Compound	System	Method	Remark	Result
sinoite (Si$_2$N$_2$O)	boron–aluminum complex (B$_{Si}$–Al$_{Si}$), charge +1, spin 3/2, about C1 symmetry, nucleus: B with 1 O at 1.43 Å and 3 N at 1.54 to 1.66 Å, part of the defect, 1.59 Å from the atom with the most spin	DD-PBE0 on HSE06 geometries	-	isotropic hyperfine parameter a for ¹¹B -12.0 MHz; A$_{dip}$(¹¹B) (A∥ = A$_{iso}$ + 2A_dip) 0.64 MHz; Voronoi atomic spin population ρ -0.023 electrons
w-AlN	gallium–boron complex (Ga$_{Al}$–B$_{Al}$), charge +1, spin 1/2, about C1 symmetry, nucleus: B with 3 N at 1.52 to 1.53 Å, part of the defect, 2.7 Å from the atom with the most spin	DD-PBE0 on HSE06 geometries	-	isotropic hyperfine parameter a for ¹¹B -0.78 MHz; A$_{dip}$(¹¹B) (A∥ = A$_{iso}$ + 2A_dip) 0.77 MHz; e²qQ/h for ¹¹B 3.73 MHz; Voronoi atomic spin population ρ 0.002 electrons
c-BN	vacancy–carbon complex (V$_{N}$–C$_{N}$), charge +1, spin 1/2, about Cs symmetry, nucleus: B with 1 C at 1.49 Å and 2 N at 1.50 Å, 2.94 Å from the atom with the most spin	PBEsol on HSE06 geometries	-	isotropic hyperfine parameter a for ¹¹B 8.81 MHz; A$_{dip}$(¹¹B) (A∥ = A$_{iso}$ + 2A_dip) 4.60 MHz; e²qQ/h for ¹¹B 3.71 MHz; Voronoi atomic spin population ρ 0.085 electrons
hafnon (HfSiO$_4$)	titanium–boron complex (Ti$_{Hf}$–B$_{Si}$), charge 0, spin 1/2, about Cs symmetry, nucleus: B with 3 O at 1.40 Å, part of the defect, 2.27 Å from the atom with the most spin	DD-PBE0 on HSE06 geometries	a lower, rearranged state exists	isotropic hyperfine parameter a for ¹¹B -0.29 MHz; A$_{dip}$(¹¹B) (A∥ = A$_{iso}$ + 2A_dip) 1.62 MHz; e²qQ/h for ¹¹B 3.49 MHz; Voronoi atomic spin population ρ -0.003 electrons